Relaxed structures from a DFT study of a neutral N atom on As's site in clean GaAs(001)-β2(2×4)

They can include metastable forms and reference structures, such as a clean host or a free molecule. Learned potentials proposed many of the starting structures, and made any amorphous part.

A slab (As87Ga76H24N), relaxed in r2SCAN+rVV10 with the first 56 atoms held:
188
Lattice="15.9741 0 0 0 15.9741 0 0 0 27.5" pbc="T T F"
H 0.833 0 6
H 3.16 0 6
H 7.154 0 6
H 8.82 0 6
H 11.147 0 6
H 15.141 0 6
H 3.16 3.994 6
H 4.827 3.994 6
H 7.154 3.994 6
H 11.147 3.994 6
H 12.814 3.994 6
H 15.141 3.994 6
H 0.833 7.987 6
H 3.16 7.987 6
H 7.154 7.987 6
H 8.82 7.987 6
H 11.147 7.987 6
H 15.141 7.987 6
H 3.16 11.981 6
H 4.827 11.981 6
H 7.154 11.981 6
H 11.147 11.981 6
H 12.814 11.981 6
H 15.141 11.981 6
As 1.997 0 6.994
As 5.99 0 6.994
As 9.984 0 6.994
As 13.977 0 6.994
As 1.997 3.994 6.994
As 5.99 3.994 6.994
As 9.984 3.994 6.994
As 13.977 3.994 6.994
As 1.997 7.987 6.994
As 5.99 7.987 6.994
As 9.984 7.987 6.994
As 13.977 7.987 6.994
As 1.997 11.981 6.994
As 5.99 11.981 6.994
As 9.984 11.981 6.994
As 13.977 11.981 6.994
Ga 1.997 1.997 8.406
Ga 5.99 1.997 8.406
Ga 9.984 1.997 8.406
Ga 13.977 1.997 8.406
Ga 1.997 5.99 8.406
Ga 5.99 5.99 8.406
Ga 9.984 5.99 8.406
Ga 13.977 5.99 8.406
Ga 1.997 9.984 8.406
Ga 5.99 9.984 8.406
Ga 9.984 9.984 8.406
Ga 13.977 9.984 8.406
Ga 1.997 13.977 8.406
Ga 5.99 13.977 8.406
Ga 9.984 13.977 8.406
Ga 13.977 13.977 8.406
As 0.017 2.014 9.812
As 4.011 1.952 9.82
As 8.039 5.907 9.843
As 0.017 5.97 9.801
As 4.018 6.036 9.799
As 11.971 5.987 9.842
As 4.007 9.942 9.819
As 12.001 9.938 9.81
As 0.02 10.007 9.813
As 8.011 10.011 9.816
As 0.02 13.952 9.803
As 4.015 14.021 9.799
As 8.004 13.954 9.798
As 11.999 14.029 9.801
As 11.972 2.002 9.855
As 8.048 2.073 9.863
Ga 8.061 0.003 11.183
Ga 0.052 3.998 11.213
Ga 4.089 4.007 11.16
Ga 0.048 7.982 11.21
Ga 8.054 7.958 11.172
Ga 12.086 7.967 11.249
Ga 0.102 11.986 11.225
Ga 4.037 11.996 11.168
Ga 8.098 11.997 11.229
Ga 12.04 11.989 11.151
Ga 0.047 15.964 11.213
Ga 12.082 0.011 11.256
Ga 11.747 4.003 11.349
Ga 4.097 7.974 11.268
Ga 4.096 15.958 11.271
Ga 8.398 4.007 11.4
As 6.156 3.994 12.541
As 13.949 4.012 12.547
As 6.094 0.006 12.649
As 10.051 0.079 12.617
As 2.075 4.025 12.593
N 10.085 4.014 12.568
As 10.048 7.864 12.595
As 2.061 7.952 12.63
As 6.094 7.974 12.648
As 2.077 12.013 12.623
As 6.052 11.98 12.56
As 10.092 12.013 12.608
As 14.042 11.999 12.56
As 2.059 15.939 12.634
As 14.066 7.96 12.671
As 14.065 15.964 12.676
Ga 10.051 2.332 13.723
Ga 10.106 5.659 13.815
Ga 10.034 9.951 13.932
Ga 2.101 2.02 13.954
Ga 6.07 2.049 14
Ga 14.056 2.062 13.988
Ga 6.065 5.934 14
Ga 2.101 9.996 13.965
Ga 6.065 10.009 13.997
Ga 14.056 10.025 13.981
Ga 6.064 13.947 13.998
Ga 14.054 5.921 14.055
Ga 2.006 5.96 14.089
Ga 14.056 13.93 14.057
Ga 2.002 13.958 14.11
Ga 10.128 14.008 14.072
As 11.961 2.099 15.24
As 0.125 2.053 15.33
As 8.127 2.116 15.296
As 8.124 5.865 15.312
As 0.121 10.027 15.334
As 12.006 10.017 15.307
As 4.072 2.053 15.394
As 4.065 5.928 15.409
As 12.053 5.902 15.444
As 4.074 10.029 15.4
As 8.072 10.032 15.374
As 4.069 13.926 15.418
As 8.074 13.923 15.39
As 12.12 13.949 15.547
As 0.009 5.943 15.559
As -0.001 13.934 15.58
Ga 8.119 0.046 16.61
Ga 8.131 7.942 16.612
Ga 4.056 0.009 16.702
Ga 12.246 0.157 16.701
Ga 4.065 7.979 16.7
Ga 12.261 8.056 16.7
Ga 15.798 0.126 16.773
Ga 15.813 8.091 16.768
Ga 12.22 3.884 16.884
Ga 15.895 3.873 16.943
Ga 4.122 3.987 16.918
Ga 8.019 3.985 16.887
Ga 12.207 11.848 16.921
Ga 4.127 11.973 16.912
Ga 8.035 11.974 16.895
Ga 15.885 11.842 16.953
As 6.109 0.035 17.977
As 10.158 0.03 18.013
As 1.971 7.996 18.049
As 6.118 7.953 17.976
As 10.171 7.982 18.015
As 1.959 0.019 18.052
As 13.997 0.729 18.32
As 10.064 3.982 18.322
As 14.018 8.629 18.336
As 10.064 11.967 18.338
As 14.031 3.251 18.428
As 2.084 3.98 18.36
As 6.085 3.983 18.439
As 14.032 11.162 18.438
As 2.087 11.965 18.355
As 6.091 11.969 18.433
Ga 2.699 1.854 19.42
Ga 9.465 1.867 19.403
Ga 2.684 6.128 19.391
Ga 9.485 6.117 19.376
Ga 2.71 9.838 19.41
Ga 9.475 9.83 19.394
Ga 2.686 14.119 19.379
Ga 9.489 14.126 19.365
Ga 6.124 9.742 19.64
Ga 6.121 14.202 19.624
Ga 6.1 1.78 19.673
Ga 6.103 6.192 19.658
As 4.178 14.709 21.143
As 4.167 1.239 21.19
As 8.035 1.244 21.199
As 4.162 6.716 21.167
As 8.045 6.714 21.178
As 4.191 9.22 21.169
As 8.041 9.219 21.19
As 8.046 14.713 21.167

A slab (As87Ga76H24N), relaxed in r2SCAN+rVV10 with the first 56 atoms held:
188
Lattice="15.9741 0 0 0 15.9741 0 0 0 27.5" pbc="T T F"
H 0.833 0 6
H 3.16 0 6
H 7.154 0 6
H 8.82 0 6
H 11.147 0 6
H 15.141 0 6
H 3.16 3.994 6
H 4.827 3.994 6
H 7.154 3.994 6
H 11.147 3.994 6
H 12.814 3.994 6
H 15.141 3.994 6
H 0.833 7.987 6
H 3.16 7.987 6
H 7.154 7.987 6
H 8.82 7.987 6
H 11.147 7.987 6
H 15.141 7.987 6
H 3.16 11.981 6
H 4.827 11.981 6
H 7.154 11.981 6
H 11.147 11.981 6
H 12.814 11.981 6
H 15.141 11.981 6
As 1.997 0 6.994
As 5.99 0 6.994
As 9.984 0 6.994
As 13.977 0 6.994
As 1.997 3.994 6.994
As 5.99 3.994 6.994
As 9.984 3.994 6.994
As 13.977 3.994 6.994
As 1.997 7.987 6.994
As 5.99 7.987 6.994
As 9.984 7.987 6.994
As 13.977 7.987 6.994
As 1.997 11.981 6.994
As 5.99 11.981 6.994
As 9.984 11.981 6.994
As 13.977 11.981 6.994
Ga 1.997 1.997 8.406
Ga 5.99 1.997 8.406
Ga 9.984 1.997 8.406
Ga 13.977 1.997 8.406
Ga 1.997 5.99 8.406
Ga 5.99 5.99 8.406
Ga 9.984 5.99 8.406
Ga 13.977 5.99 8.406
Ga 1.997 9.984 8.406
Ga 5.99 9.984 8.406
Ga 9.984 9.984 8.406
Ga 13.977 9.984 8.406
Ga 1.997 13.977 8.406
Ga 5.99 13.977 8.406
Ga 9.984 13.977 8.406
Ga 13.977 13.977 8.406
As 0.019 2.023 9.812
As 4.008 1.956 9.82
As 8.013 2.024 9.821
As 12 1.956 9.812
As 4.013 6.027 9.797
As 8.007 5.956 9.799
As 15.967 6.01 9.839
As 12.032 6.085 9.843
As 4.004 9.95 9.819
As 8.017 10.015 9.822
As 0.019 13.947 9.802
As 8.004 13.944 9.8
As 4.015 14.018 9.8
As 11.999 14.019 9.802
As 12.035 9.892 9.856
As 15.966 9.962 9.851
Ga 12.046 4.017 11.135
Ga 12.05 11.972 11.14
Ga 0.094 4.013 11.205
Ga 4.035 4.006 11.172
Ga 8.106 4.005 11.24
Ga 8.098 7.971 11.191
Ga 0.091 11.97 11.209
Ga 4.033 11.998 11.176
Ga 8.107 11.995 11.244
Ga 0.048 15.965 11.204
Ga 8.047 15.957 11.198
Ga 4.045 7.973 11.254
Ga 4.093 15.959 11.265
Ga 12.088 15.967 11.267
Ga 12.38 7.979 11.429
Ga 15.738 7.978 11.386
As 14.039 4.119 12.541
As 14.04 11.888 12.55
As 2.07 4.036 12.612
As 6.054 3.995 12.564
As 10.102 4.036 12.611
As 1.968 7.956 12.617
As 6.084 7.983 12.634
As 10.15 7.956 12.611
N 14.068 7.972 12.6
As 2.066 12.003 12.618
As 6.054 11.979 12.564
As 10.105 12.003 12.617
As 2.059 15.939 12.629
As 10.048 15.939 12.629
As 6.085 15.97 12.658
As 14.069 15.955 12.675
Ga 14.055 9.693 13.735
Ga 14.056 6.275 13.8
Ga 2.104 2.019 13.949
Ga 10.028 2.019 13.948
Ga 6.065 2.033 14.011
Ga 14.051 2.105 13.965
Ga 6.067 5.96 14.003
Ga 2.097 9.983 13.964
Ga 6.067 10.008 14.003
Ga 10.039 9.981 13.96
Ga 6.066 13.937 14.011
Ga 14.053 13.866 14.043
Ga 2.01 5.99 14.093
Ga 10.128 5.992 14.09
Ga 2.005 13.952 14.097
Ga 10.128 13.951 14.096
As 12.081 9.947 15.229
As 0.053 9.964 15.228
As 12.015 2.037 15.308
As 0.116 2.053 15.307
As 4.067 2.05 15.401
As 8.065 2.06 15.399
As 4.068 5.941 15.413
As 8.069 5.932 15.41
As 4.07 10.028 15.399
As 8.066 10.037 15.396
As 4.065 13.919 15.417
As 8.069 13.909 15.416
As 12.186 6.025 15.452
As 15.923 6.02 15.452
As 12.137 13.94 15.558
As 15.97 13.935 15.557
Ga 4.052 0.002 16.7
Ga 8.082 0.002 16.687
Ga 4.057 7.988 16.71
Ga 8.08 7.988 16.698
Ga 12.317 0.128 16.775
Ga 15.792 0.133 16.764
Ga 12.254 3.915 16.846
Ga 12.295 8.1 16.773
Ga 15.816 8.105 16.762
Ga 15.854 3.919 16.856
Ga 4.119 3.995 16.916
Ga 8.017 3.996 16.922
Ga 12.266 11.807 16.855
Ga 15.843 11.811 16.864
Ga 4.12 11.969 16.917
Ga 8.016 11.968 16.924
As 1.948 0.015 18.025
As 6.07 0.003 18.023
As 10.18 0.014 18.022
As 1.959 8.002 18.043
As 6.072 7.989 18.038
As 10.172 8.001 18.041
As 2.051 4.005 18.311
As 10.087 4.004 18.313
As 2.051 11.947 18.31
As 10.088 11.946 18.312
As 14.058 0.754 18.385
As 14.051 3.286 18.407
As 14.059 8.665 18.378
As 14.052 11.184 18.429
As 6.067 3.988 18.461
As 6.067 11.967 18.462
Ga 2.654 1.87 19.386
Ga 9.481 1.869 19.387
Ga 2.654 6.131 19.387
Ga 9.482 6.13 19.387
Ga 2.673 9.844 19.414
Ga 9.464 9.844 19.415
Ga 2.638 14.105 19.356
Ga 9.496 14.103 19.356
Ga 6.069 1.777 19.686
Ga 6.07 6.199 19.686
Ga 6.07 9.762 19.702
Ga 6.069 14.186 19.67
As 4.099 14.708 21.149
As 4.107 1.242 21.172
As 8.031 1.242 21.175
As 4.11 6.72 21.182
As 8.028 6.719 21.184
As 4.118 9.226 21.203
As 8.021 9.226 21.205
As 8.038 14.706 21.152

A slab (As87Ga76H24N), relaxed in r2SCAN+rVV10 with the first 56 atoms held:
188
Lattice="15.9741 0 0 0 15.9741 0 0 0 27.5" pbc="T T F"
H 0.833 0 6
H 3.16 0 6
H 7.154 0 6
H 8.82 0 6
H 11.147 0 6
H 15.141 0 6
H 3.16 3.994 6
H 4.827 3.994 6
H 7.154 3.994 6
H 11.147 3.994 6
H 12.814 3.994 6
H 15.141 3.994 6
H 0.833 7.987 6
H 3.16 7.987 6
H 7.154 7.987 6
H 8.82 7.987 6
H 11.147 7.987 6
H 15.141 7.987 6
H 3.16 11.981 6
H 4.827 11.981 6
H 7.154 11.981 6
H 11.147 11.981 6
H 12.814 11.981 6
H 15.141 11.981 6
As 1.997 0 6.994
As 5.99 0 6.994
As 9.984 0 6.994
As 13.977 0 6.994
As 1.997 3.994 6.994
As 5.99 3.994 6.994
As 9.984 3.994 6.994
As 13.977 3.994 6.994
As 1.997 7.987 6.994
As 5.99 7.987 6.994
As 9.984 7.987 6.994
As 13.977 7.987 6.994
As 1.997 11.981 6.994
As 5.99 11.981 6.994
As 9.984 11.981 6.994
As 13.977 11.981 6.994
Ga 1.997 1.997 8.406
Ga 5.99 1.997 8.406
Ga 9.984 1.997 8.406
Ga 13.977 1.997 8.406
Ga 1.997 5.99 8.406
Ga 5.99 5.99 8.406
Ga 9.984 5.99 8.406
Ga 13.977 5.99 8.406
Ga 1.997 9.984 8.406
Ga 5.99 9.984 8.406
Ga 9.984 9.984 8.406
Ga 13.977 9.984 8.406
Ga 1.997 13.977 8.406
Ga 5.99 13.977 8.406
Ga 9.984 13.977 8.406
Ga 13.977 13.977 8.406
As 4.004 1.95 9.819
As 8.016 2.018 9.821
As 15.96 5.916 9.843
As 4.012 6.039 9.797
As 8.007 5.965 9.799
As 4.007 9.944 9.819
As 12 9.937 9.811
As 0.019 10.007 9.811
As 8.013 10.012 9.82
As 8.004 13.948 9.799
As 0.019 13.954 9.801
As 4.015 14.021 9.799
As 11.999 14.027 9.8
As 12.041 2.017 9.869
As 15.959 2.067 9.855
As 12.039 5.97 9.856
Ga 0.036 0.006 11.187
Ga 12.101 0.01 11.25
Ga 3.981 4.009 11.156
Ga 8.157 4.007 11.221
Ga 0.039 7.966 11.183
Ga 8.051 7.975 11.202
Ga 12.098 7.965 11.246
Ga 0.1 11.987 11.222
Ga 4.038 11.997 11.168
Ga 8.101 11.995 11.237
Ga 12.038 11.989 11.153
Ga 8.053 15.955 11.206
Ga 4.089 7.977 11.268
Ga 4.087 15.958 11.271
Ga 12.355 4.001 11.371
Ga 15.761 4 11.409
As 6.053 3.994 12.534
As 1.968 4.024 12.594
As 10.191 4.024 12.604
N 14.051 4.008 12.557
As 2.05 7.946 12.619
As 10.057 7.945 12.62
As 2.076 12.016 12.618
As 6.053 11.98 12.564
As 10.094 12.015 12.618
As 14.039 11.999 12.559
As 2.047 15.95 12.626
As 10.061 15.95 12.626
As 14.071 0.082 12.663
As 14.07 7.87 12.654
As 6.084 7.982 12.655
As 6.084 15.971 12.655
Ga 14.054 2.344 13.753
Ga 14.055 5.641 13.817
Ga 2.101 9.991 13.948
Ga 10.031 9.992 13.948
Ga 2.094 2.029 13.955
Ga 6.064 2.041 13.995
Ga 10.035 2.027 13.96
Ga 6.065 5.942 13.997
Ga 6.065 10.015 14.01
Ga 14.052 9.982 13.968
Ga 6.065 13.94 14.009
Ga 14.053 13.973 14.045
Ga 2.007 5.953 14.085
Ga 10.124 5.955 14.09
Ga 2.002 13.967 14.096
Ga 10.131 13.966 14.096
As 0.06 2.106 15.238
As 12.073 2.093 15.235
As 0.116 10.023 15.31
As 12.015 10.007 15.311
As 4.068 2.054 15.39
As 8.061 2.063 15.391
As 4.065 5.927 15.405
As 8.065 5.918 15.406
As 4.065 10.029 15.398
As 8.065 10.039 15.397
As 4.063 13.925 15.414
As 8.069 13.915 15.412
As 12.18 5.898 15.457
As 15.928 5.893 15.459
As 15.97 13.947 15.56
As 12.137 13.953 15.56
Ga 4.052 0.009 16.695
Ga 8.08 0.008 16.683
Ga 12.343 0.163 16.717
Ga 15.767 0.166 16.708
Ga 4.051 7.978 16.695
Ga 8.082 7.979 16.685
Ga 12.335 8.055 16.707
Ga 15.776 8.06 16.697
Ga 12.215 3.871 16.905
Ga 15.894 3.875 16.914
Ga 4.121 3.987 16.915
Ga 8.013 3.987 16.923
Ga 12.233 11.842 16.917
Ga 15.876 11.845 16.926
Ga 4.117 11.973 16.911
Ga 8.017 11.973 16.919
As 1.934 0.043 18
As 6.069 0.008 18.021
As 10.194 0.043 17.995
As 1.933 7.969 18.003
As 6.07 7.98 18.02
As 10.197 7.968 18
As 2.071 3.98 18.336
As 10.067 3.98 18.337
As 14.058 8.638 18.347
As 2.064 11.966 18.327
As 10.075 11.966 18.328
As 14.057 0.732 18.369
As 14.052 3.251 18.43
As 14.052 11.167 18.44
As 6.066 3.982 18.46
As 6.066 11.969 18.453
Ga 2.634 14.134 19.344
Ga 9.501 14.134 19.342
Ga 2.67 1.854 19.402
Ga 9.465 1.854 19.401
Ga 2.652 6.127 19.376
Ga 9.482 6.126 19.375
Ga 2.649 9.822 19.376
Ga 9.486 9.822 19.375
Ga 6.068 1.775 19.691
Ga 6.068 6.196 19.675
Ga 6.068 9.759 19.679
Ga 6.068 14.186 19.662
As 4.097 14.706 21.141
As 8.04 14.706 21.141
As 4.115 1.235 21.188
As 8.022 1.236 21.188
As 4.108 6.719 21.167
As 8.028 6.718 21.168
As 4.104 9.223 21.165
As 8.033 9.223 21.165
